Within DFT-HSE06, CaBiSe3 [C2/m] is found to have an average nearest-neighbor distance at the 7-coordinate Ca site of 3.189 angstrom.